First-principles data

With r²SCAN, we obtain for an O atom (bonded to 1 In and 3 Zn; 3.51 Å from the defect) at an O vacancy (charge 0; the missing O was bonded to 3 In; nearest metals In at 1.3 Å, In at 1.7 Å, In at 3.4 Å, Zn at 3.5 Å and In at 3.5 Å) in amorphous indium zinc oxide with an atomic In:Zn ratio of 2:1 (remark: not checked against measurements; a learned potential made the glass; the structure isn't a minimum in HSE06; it may ionize in a larger cell; includes a lasting rearrangement of the glass; with the core hole its sign may differ) an O 1s binding energy shift in the initial-state approximation, relative to the O mean in the pristine film of 0.36 eV and an O 1s BE shift (initial state only, same atom, defective minus pristine) of -0.09 eV.
Calculations on an O atom (bonded to 2 In and 2 Ga; 2.64 Å from the defect) at an O vacancy holding one H (charge +1; as H on metal; the missing O was bonded to 1 In, 1 Ga and 1 Zn; nearest metals Ga at 1.8 Å, Zn at 1.9 Å, In at 2.3 Å, Ga at 3.2 Å and Ga at 3.5 Å) in amorphous mixed oxide of indium, gallium and zinc in the atomic proportions 3:2:1 with r²SCAN (remark: not checked against measurements; a learned potential made the glass; without the cell's charged background, about 0.2 eV higher per unit of positive charge; with the core hole its sign may differ) yield an O 1s binding energy shift in the initial-state approximation, relative to the O mean in the pristine film of 0.01 eV and an O 1s BE shift (initial state only, same atom, defective minus pristine) of 0.02 eV.
Calculations on an O atom (bonded to 3 Ga; 3.18 Å from the defect) at an O vacancy (charge 0; the missing O was bonded to 3 Ga; nearest metals Ga at 1.5 Å, Ga at 1.6 Å, Ga at 2.1 Å, Ga at 3.2 Å and Ga at 3.4 Å) in amorphous Ga2O3 with r²SCAN (remark: not checked against measurements; a learned potential made the glass; with the core hole its sign may differ) yield an O 1s binding energy shift in the initial-state approximation, relative to the O mean in the pristine film of 0.30 eV and an O 1s BE shift (initial state only, same atom, defective minus pristine) of -0.17 eV.
Calculations on an O atom (bonded to 2 Ga and 1 Zn; 3.16 Å from the defect) at interstitial H (charge -1; as a hydroxyl; nearest metals Zn at 2.5 Å, Zn at 2.6 Å, Zn at 3.0 Å, Ga at 3.0 Å and Zn at 3.2 Å) in amorphous gallium zinc oxide with an atomic Ga:Zn ratio of 1:1 with r²SCAN (remark: not checked against measurements; a learned potential made the glass; metals trap two of the electrons; without the cell's charged background, about 0.2 eV higher per unit of positive charge; with the core hole its sign may differ) yield an O 1s binding energy shift in the initial-state approximation, relative to the O mean in the pristine film of -0.14 eV and an O 1s BE shift (initial state only, same atom, defective minus pristine) of -0.26 eV.
Calculations on an O atom (bonded to 1 In, 1 Ga and 1 Zn; 3.23 Å from the defect) at an O vacancy holding one H (charge +1; as H on metal; the missing O was bonded to 2 In and 2 Zn; nearest metals In at 1.9 Å, Zn at 2.0 Å, Zn at 2.2 Å, In at 3.0 Å and Ga at 3.0 Å) in amorphous mixed oxide of indium, gallium and zinc in the atomic proportions 1:1:4 with r²SCAN (remark: not checked against measurements; a learned potential made the glass; without the cell's charged background, about 0.2 eV higher per unit of positive charge; with the core hole its sign may differ) yield an O 1s binding energy shift in the initial-state approximation, relative to the O mean in the pristine film of 0.26 eV and an O 1s BE shift (initial state only, same atom, defective minus pristine) of 0.61 eV.
Calculations on an O atom (bonded to 2 In and 2 Zn; 3.66 Å from the defect) at an O vacancy with one H 3.0 Å away (charge -1; as H on metal; the missing O was bonded to 2 In and 1 Zn; the metals nearest to the vacant site are In at 1.4 Å, In at 2.4 Å, Zn at 2.6 Å, Ga at 3.1 Å and In at 3.7 Å) in a-InGaZnO4 at a low density of 4.75 g/cm³ with r²SCAN (remark: not checked against measurements; a learned potential made the glass; metals trap two of the electrons, and in HSE06 such forms are almost never as stable as charge +1; without the cell's charged background, about 0.2 eV higher per unit of positive charge; with the core hole its sign may differ) yield an O 1s binding energy shift in the initial-state approximation, relative to the O mean in the pristine film of 0.30 eV and an O 1s BE shift (initial state only, same atom, defective minus pristine) of -0.21 eV.
Calculations on an O atom (bonded to 4 Zn; 3.57 Å from the defect) at an O vacancy (charge 0; the missing O was bonded to 1 Ga and 3 Zn; nearest metals Zn at 1.7 Å, Zn at 1.7 Å, Zn at 1.9 Å, Ga at 2.1 Å and Ga at 3.3 Å) in amorphous mixed oxide of indium, gallium and zinc in the atomic proportions 1:3:6 with r²SCAN (remark: not checked against measurements; a learned potential made the glass; with the core hole its sign may differ) yield an O 1s binding energy shift in the initial-state approximation, relative to the O mean in the pristine film of -0.17 eV and an O 1s BE shift (initial state only, same atom, defective minus pristine) of -0.01 eV.
With r²SCAN, we obtain for an O atom (bonded to 3 In and 1 Ga; to 2 In and 1 Ga without the defect; 3.40 Å from the defect) at an O vacancy (charge +2; the missing O was bonded to 1 In and 2 Ga; nearest metals In at 2.0 Å, Ga at 2.3 Å, Ga at 2.5 Å, Ga at 3.5 Å and Ga at 3.7 Å) in amorphous mixed oxide of indium, gallium and zinc in the atomic proportions 2:3:1 (remark: not checked against measurements; a learned potential made the glass; includes a lasting rearrangement of the glass; without the cell's charged background, about 0.2 eV higher per unit of positive charge; with the core hole its sign may differ) an O 1s binding energy shift in the initial-state approximation, relative to the O mean in the pristine film of 0.54 eV and an O 1s BE shift (initial state only, same atom, defective minus pristine) of 0.24 eV.
Calculations on an O atom (bonded to 3 Ga; 2.65 Å from the defect) at an O vacancy holding one H (charge +1; as H on metal; the missing O was bonded to 2 Ga and 1 Zn; nearest metals Zn at 1.9 Å, Ga at 2.0 Å, Ga at 2.5 Å, Ga at 3.1 Å and Ga at 3.2 Å) in amorphous Ga-Zn oxide (Ga:Zn = 2:1) with r²SCAN (remark: not checked against measurements; a learned potential made the glass; without the cell's charged background, about 0.2 eV higher per unit of positive charge; with the core hole its sign may differ) yield an O 1s binding energy shift in the initial-state approximation, relative to the O mean in the pristine film of 0.85 eV and an O 1s BE shift (initial state only, same atom, defective minus pristine) of 0.39 eV.
With r²SCAN, we obtain for an O atom (neighbours Ga at 1.81 Å (which has 4 O), In at 2.10 Å (6 O), In at 2.27 Å (5 O); 3.37 Å from the defect) at an O vacancy (charge 0; the missing O was bonded to 4 In; nearest metals In at 1.8 Å, In at 1.9 Å, In at 1.9 Å, In at 3.6 Å and In at 3.7 Å) in amorphous mixed oxide of indium, gallium and zinc in the atomic proportions 5:1:3 (remark: not checked against measurements; a learned potential made the glass; with the core hole its sign may differ) an O 1s binding energy shift in the initial-state approximation, relative to the O mean in the pristine film of -0.49 eV and an O 1s BE shift (initial state only, same atom, defective minus pristine) of -0.66 eV.
With r²SCAN, we obtain for an O atom (bonded to 4 In; 3.28 Å from the defect) at an O vacancy holding one H (charge +1; as H on metal; the missing O was bonded to 4 In; nearest metals In at 2.1 Å, In at 2.3 Å, In at 2.5 Å, In at 2.6 Å and Ga at 3.3 Å) in amorphous mixed oxide of indium, gallium and zinc in the atomic proportions 4:1:1 (remark: not checked against measurements; a learned potential made the glass; without the cell's charged background, about 0.2 eV higher per unit of positive charge; with the core hole its sign may differ) an O 1s binding energy shift in the initial-state approximation, relative to the O mean in the pristine film of 0.27 eV and an O 1s BE shift (initial state only, same atom, defective minus pristine) of 0.09 eV.
With r²SCAN, we obtain for an O atom (bonded to 1 In and 2 Ga; 3.96 Å from the defect) at an O vacancy with one H 2.8 Å away (charge -1; as H on metal; the missing O was bonded to 3 Ga; the metals nearest to the vacant site are Ga at 1.5 Å, Ga at 1.7 Å, Ga at 2.2 Å, Ga at 3.2 Å and Ga at 3.3 Å) in amorphous indium gallium oxide with an atomic In:Ga ratio of 1:5 (remark: not checked against measurements; a learned potential made the glass; metals trap two of the electrons, and in HSE06 such forms are almost never as stable as charge +1; without the cell's charged background, about 0.2 eV higher per unit of positive charge; with the core hole its sign may differ) an O 1s binding energy shift in the initial-state approximation, relative to the O mean in the pristine film of -0.35 eV and an O 1s BE shift (initial state only, same atom, defective minus pristine) of -0.01 eV.
With r²SCAN, we obtain for an O atom (bonded to 2 Ga and 1 Zn; 3.88 Å from the defect) at interstitial H (charge +1; as a hydroxyl; nearest metals Zn at 2.5 Å, Zn at 2.6 Å, Zn at 2.6 Å, Zn at 2.7 Å and Zn at 2.7 Å) in amorphous gallium zinc oxide with an atomic Ga:Zn ratio of 1:5 (remark: not checked against measurements; a learned potential made the glass; includes a lasting rearrangement of the glass; without the cell's charged background, about 0.2 eV higher per unit of positive charge; with the core hole its sign may differ) an O 1s binding energy shift in the initial-state approximation, relative to the O mean in the pristine film of 0.31 eV and an O 1s BE shift (initial state only, same atom, defective minus pristine) of 0.02 eV.
With r²SCAN, we obtain for an O atom (bonded to 2 In and 2 Zn; 3.21 Å from the defect) at an O vacancy with one H 2.2 Å away (charge -1; as H on metal; the missing O was bonded to 1 In and 3 Zn; the metals nearest to the vacant site are Zn at 1.6 Å, In at 1.9 Å, Zn at 2.1 Å, Zn at 2.2 Å and Zn at 3.2 Å) in amorphous In-Zn oxide (In:Zn = 1:3) (remark: not checked against measurements; a learned potential made the glass; the structure isn't a minimum in HSE06; it may ionize in a larger cell; metals trap two of the electrons, and in HSE06 such forms are almost never as stable as charge +1; without the cell's charged background, about 0.2 eV higher per unit of positive charge; with the core hole its sign may differ) an O 1s binding energy shift in the initial-state approximation, relative to the O mean in the pristine film of 0.01 eV and an O 1s BE shift (initial state only, same atom, defective minus pristine) of -0.17 eV.
Calculations on an O atom (neighbours Zn at 1.90 Å (which has 3 O), Zn at 1.91 Å (3 O), Zn at 1.98 Å (5 O), In at 2.23 Å (5 O); 3.08 Å from the defect) at an O vacancy (charge +2; the missing O was bonded to 4 Zn; nearest metals Zn at 2.5 Å, Zn at 2.6 Å, Zn at 2.6 Å, Zn at 2.9 Å and Zn at 3.0 Å) in amorphous mixed oxide of indium, gallium and zinc in the atomic proportions 5:1:6 with r²SCAN (remark: not checked against measurements; a learned potential made the glass; without the cell's charged background, about 0.2 eV higher per unit of positive charge; with the core hole its sign may differ) yield an O 1s binding energy shift in the initial-state approximation, relative to the O mean in the pristine film of 0.51 eV and an O 1s BE shift (initial state only, same atom, defective minus pristine) of 0.39 eV.
With r²SCAN, we obtain for an O atom (bonded to 2 In and 1 Zn; to 2 In and 2 Zn without the defect; 1.78 Å from the defect) at an O vacancy (charge +2; the missing O was bonded to 1 In and 2 Zn; nearest metals Zn at 2.0 Å, In at 2.1 Å, Zn at 2.4 Å, Zn at 3.4 Å and Zn at 3.4 Å) in amorphous indium zinc oxide with an atomic In:Zn ratio of 1:1 (remark: not checked against measurements; a learned potential made the glass; includes a lasting rearrangement of the glass; without the cell's charged background, about 0.2 eV higher per unit of positive charge; with the core hole its sign may differ) an O 1s binding energy shift in the initial-state approximation, relative to the O mean in the pristine film of 0.45 eV and an O 1s BE shift (initial state only, same atom, defective minus pristine) of 0.25 eV.
Calculations on an O atom (bonded to 4 In; 2.85 Å from the defect) at interstitial H (charge -1; as H on metal; nearest metals In at 1.8 Å, In at 2.6 Å, In at 2.9 Å, In at 3.0 Å and In at 3.1 Å) in amorphous In-Ga-Zn oxide (In:Ga:Zn = 10:1:1) with r²SCAN (remark: not checked against measurements; a learned potential made the glass; the structure isn't a minimum in HSE06; usually not the lowest form at this charge; without the cell's charged background, about 0.2 eV higher per unit of positive charge; with the core hole its sign may differ) yield an O 1s binding energy shift in the initial-state approximation, relative to the O mean in the pristine film of -0.22 eV and an O 1s BE shift (initial state only, same atom, defective minus pristine) of -0.35 eV.
Calculations on an O atom (bonded to 3 Ga and 1 Zn; to 2 Ga and 1 Zn without the defect; 3.84 Å from the defect) at interstitial H (charge +1; as a hydroxyl; nearest metals Ga at 2.5 Å, Ga at 2.5 Å, Zn at 2.9 Å, In at 3.0 Å and In at 3.9 Å) in amorphous mixed oxide of indium, gallium and zinc in the atomic proportions 1:2:1 with r²SCAN (remark: not checked against measurements; a learned potential made the glass; without the cell's charged background, about 0.2 eV higher per unit of positive charge; with the core hole its sign may differ) yield an O 1s binding energy shift in the initial-state approximation, relative to the O mean in the pristine film of -0.17 eV and an O 1s BE shift (initial state only, same atom, defective minus pristine) of 0.12 eV.
With r²SCAN, we obtain for an O atom (bonded to 1 In, 1 Ga and 2 Zn; 3.15 Å from the defect) at an O vacancy holding one H (charge -1; as H on metal; the missing O was bonded to 2 In and 1 Ga; nearest metals In at 1.9 Å, Ga at 1.9 Å, In at 2.4 Å, Zn at 2.6 Å and Zn at 3.3 Å) in amorphous In-Ga-Zn oxide (In:Ga:Zn = 2:1:3) (remark: not checked against measurements; a learned potential made the glass; it may ionize in a larger cell; metals trap two of the electrons, and in HSE06 such forms are almost never as stable as charge +1; without the cell's charged background, about 0.2 eV higher per unit of positive charge; with the core hole its sign may differ) an O 1s binding energy shift in the initial-state approximation, relative to the O mean in the pristine film of -0.07 eV and an O 1s BE shift (initial state only, same atom, defective minus pristine) of -0.18 eV.
With r²SCAN, we obtain for an O atom (bonded to 1 Ga and 2 Zn; 3.21 Å from the defect) at an O vacancy holding one H (charge +1; as H on metal; the missing O was bonded to 2 Ga and 1 Zn; nearest metals Ga at 1.8 Å, Ga at 2.2 Å, Zn at 2.4 Å, Ga at 2.9 Å and Ga at 3.1 Å) in amorphous gallium zinc oxide with an atomic Ga:Zn ratio of 5:1 (remark: not checked against measurements; a learned potential made the glass; without the cell's charged background, about 0.2 eV higher per unit of positive charge; with the core hole its sign may differ) an O 1s binding energy shift in the initial-state approximation, relative to the O mean in the pristine film of -0.43 eV and an O 1s BE shift (initial state only, same atom, defective minus pristine) of 0.18 eV.
Calculations on an O atom (bonded to 1 In and 2 Ga; 3.73 Å from the defect) at interstitial H (charge -1; as a hydroxyl; nearest metals Ga at 2.4 Å, Zn at 2.5 Å, Ga at 2.8 Å, In at 2.8 Å and Zn at 3.0 Å) in amorphous In-Ga-Zn oxide (In:Ga:Zn = 1:4:1) with r²SCAN (remark: not checked against measurements; a learned potential made the glass; metals trap two of the electrons, and in HSE06 such forms are almost never as stable as charge +1; without the cell's charged background, about 0.2 eV higher per unit of positive charge; with the core hole its sign may differ) yield an O 1s binding energy shift in the initial-state approximation, relative to the O mean in the pristine film of 0.16 eV and an O 1s BE shift (initial state only, same atom, defective minus pristine) of -0.14 eV.
With r²SCAN, we obtain for an O atom (bonded to 2 In and 1 Ga; 3.73 Å from the defect) at an O vacancy with one H 2.8 Å away (charge -1; as H on metal; the missing O was bonded to 3 In and 1 Ga; the metals nearest to the vacant site are Ga at 1.4 Å, In at 2.0 Å, In at 2.5 Å, In at 3.6 Å and Ga at 3.9 Å) in amorphous In-Ga-Zn oxide (In:Ga:Zn = 3:1:1) (remark: not checked against measurements; a learned potential made the glass; metals trap two of the electrons, and in HSE06 such forms are almost never as stable as charge +1; without the cell's charged background, about 0.2 eV higher per unit of positive charge; with the core hole its sign may differ) an O 1s binding energy shift in the initial-state approximation, relative to the O mean in the pristine film of 0.02 eV and an O 1s BE shift (initial state only, same atom, defective minus pristine) of 0.06 eV.
With r²SCAN, we obtain for an O atom (bonded to 2 In and 2 Zn; 2.98 Å from the defect) at interstitial H (charge -1; as H on metal; nearest metals In at 1.9 Å, Zn at 2.0 Å, In at 2.2 Å, In at 3.2 Å and In at 3.2 Å) in amorphous indium zinc oxide with an atomic In:Zn ratio of 1:2 (remark: not checked against measurements; a learned potential made the glass; usually not the lowest form at this charge; without the cell's charged background, about 0.2 eV higher per unit of positive charge; with the core hole its sign may differ) an O 1s binding energy shift in the initial-state approximation, relative to the O mean in the pristine film of 0.34 eV and an O 1s BE shift (initial state only, same atom, defective minus pristine) of 0.02 eV.
Calculations on an O atom (bonded to 1 In and 2 Ga; 3.63 Å from the defect) at interstitial H (charge +1; as a hydroxyl; nearest metals Ga at 2.3 Å, Ga at 2.4 Å, In at 2.8 Å, Ga at 3.0 Å and Ga at 3.0 Å) in amorphous indium gallium oxide with an atomic In:Ga ratio of 1:2 with r²SCAN (remark: not checked against measurements; a learned potential made the glass; without the cell's charged background, about 0.2 eV higher per unit of positive charge; with the core hole its sign may differ) yield an O 1s binding energy shift in the initial-state approximation, relative to the O mean in the pristine film of 0.09 eV and an O 1s BE shift (initial state only, same atom, defective minus pristine) of 0.07 eV.
With r²SCAN, we obtain for an O atom (bonded to 2 In, 1 Ga and 1 Zn; 3.63 Å from the defect) at interstitial H (charge -1; as a hydroxyl; nearest metals Zn at 2.4 Å, In at 2.5 Å, Zn at 2.6 Å, Zn at 3.0 Å and In at 3.0 Å) in amorphous In-Ga-Zn oxide (In:Ga:Zn = 2:1:2) (remark: not checked against measurements; a learned potential made the glass; it may ionize in a larger cell; metals trap two of the electrons, and in HSE06 such forms are almost never as stable as charge +1; includes a lasting rearrangement of the glass; without the cell's charged background, about 0.2 eV higher per unit of positive charge; with the core hole its sign may differ) an O 1s binding energy shift in the initial-state approximation, relative to the O mean in the pristine film of -0.59 eV and an O 1s BE shift (initial state only, same atom, defective minus pristine) of 0.05 eV.
Calculations on an O atom (bonded to 1 In and 2 Ga; 3.01 Å from the defect) at an O vacancy with one H 4.3 Å away (charge -1; as H on metal; the missing O was bonded to 1 In and 2 Ga; the metals nearest to the vacant site are Ga at 1.6 Å, Ga at 1.7 Å, In at 1.8 Å, Ga at 2.7 Å and Ga at 4.2 Å) in amorphous indium gallium oxide with an atomic In:Ga ratio of 1:1 with r²SCAN (remark: not checked against measurements; a learned potential made the glass; metals trap two of the electrons, and in HSE06 such forms are almost never as stable as charge +1; without the cell's charged background, about 0.2 eV higher per unit of positive charge; with the core hole its sign may differ) yield an O 1s binding energy shift in the initial-state approximation, relative to the O mean in the pristine film of -0.22 eV and an O 1s BE shift (initial state only, same atom, defective minus pristine) of -0.06 eV.
With r²SCAN, we obtain for an O atom (bonded to 4 In; 3.95 Å from the defect) at an O vacancy (charge 0; the missing O was bonded to 3 In; nearest metals In at 1.7 Å, In at 1.8 Å, In at 2.1 Å, In at 3.5 Å and In at 3.8 Å) in amorphous indium zinc oxide with an atomic In:Zn ratio of 5:1 (remark: not checked against measurements; a learned potential made the glass; it may ionize in a larger cell; with the core hole its sign may differ) an O 1s binding energy shift in the initial-state approximation, relative to the O mean in the pristine film of -0.03 eV and an O 1s BE shift (initial state only, same atom, defective minus pristine) of -0.19 eV.
With r²SCAN, we obtain for an O atom (bonded to 4 In; 3.36 Å from the defect) at an O vacancy (charge 0; the missing O was bonded to 4 In; nearest metals In at 2.0 Å, In at 2.1 Å, In at 2.3 Å, In at 2.8 Å and In at 3.4 Å) in amorphous form of In2O3 (remark: not checked against measurements; a learned potential made the glass; the structure isn't a minimum in HSE06; it may ionize in a larger cell; with the core hole its sign may differ) an O 1s binding energy shift in the initial-state approximation, relative to the O mean in the pristine film of 0.01 eV and an O 1s BE shift (initial state only, same atom, defective minus pristine) of -0.12 eV.
With r²SCAN, we obtain for an O atom (bonded to 1 In and 2 Zn; to 1 In and 3 Zn without the defect; 2.85 Å from the defect) at an O vacancy holding one H (charge -1; as H on metal; the missing O was bonded to 1 In and 3 Zn; nearest metals Zn at 1.6 Å, Zn at 1.9 Å, In at 2.1 Å, Zn at 2.5 Å and Zn at 3.1 Å) in amorphous In-Zn oxide (In:Zn = 1:5) (remark: not checked against measurements; a learned potential made the glass; it may ionize in a larger cell; metals trap two of the electrons, and in HSE06 such forms are almost never as stable as charge +1; without the cell's charged background, about 0.2 eV higher per unit of positive charge; with the core hole its sign may differ) an O 1s binding energy shift in the initial-state approximation, relative to the O mean in the pristine film of -0.17 eV and an O 1s BE shift (initial state only, same atom, defective minus pristine) of -0.07 eV.
Calculations on an O atom (bonded to 2 Ga and 1 Zn; 3.09 Å from the defect) at interstitial H (charge -1; as H on metal; nearest metals Ga at 1.6 Å, Ga at 2.4 Å, Zn at 3.0 Å, Zn at 3.2 Å and Zn at 3.3 Å) in amorphous gallium zinc oxide with an atomic Ga:Zn ratio of 1:2 with r²SCAN (remark: not checked against measurements; a learned potential made the glass; usually not the lowest form at this charge; includes a lasting rearrangement of the glass; without the cell's charged background, about 0.2 eV higher per unit of positive charge; with the core hole its sign may differ) yield an O 1s binding energy shift in the initial-state approximation, relative to the O mean in the pristine film of 0.16 eV and an O 1s BE shift (initial state only, same atom, defective minus pristine) of 0.00 eV.
Calculations on an O atom (bonded to 1 In, 1 Ga and 2 Zn; 2.49 Å from the defect) at an O vacancy holding one H (charge -1; as H on metal; the missing O was bonded to 3 In; nearest metals In at 1.9 Å, In at 2.2 Å, In at 2.2 Å, Zn at 3.5 Å and Zn at 3.5 Å) in amorphous mixed oxide of indium, gallium and zinc in the atomic proportions 3:1:2 with r²SCAN (remark: not checked against measurements; a learned potential made the glass; it may ionize in a larger cell; metals trap two of the electrons, and in HSE06 such forms are almost never as stable as charge +1; includes a lasting rearrangement of the glass; without the cell's charged background, about 0.2 eV higher per unit of positive charge; with the core hole its sign may differ) yield an O 1s binding energy shift in the initial-state approximation, relative to the O mean in the pristine film of 0.81 eV and an O 1s BE shift (initial state only, same atom, defective minus pristine) of 0.15 eV.
Calculations on an O atom (bonded to 1 Ga and 2 Zn; to 1 Ga and 3 Zn without the defect; 2.87 Å from the defect) at an O vacancy holding two H (charge 0; as two H on metals; the missing O was bonded to 1 In, 1 Ga and 2 Zn; nearest metals In at 2.1 Å, Zn at 2.1 Å, Zn at 2.1 Å, Ga at 2.5 Å and Zn at 3.4 Å) in amorphous mixed oxide of indium, gallium and zinc in the atomic proportions 1:1:2 with r²SCAN (remark: not checked against measurements; a learned potential made the glass; with the core hole its sign may differ) yield an O 1s binding energy shift in the initial-state approximation, relative to the O mean in the pristine film of 0.18 eV and an O 1s BE shift (initial state only, same atom, defective minus pristine) of -0.22 eV.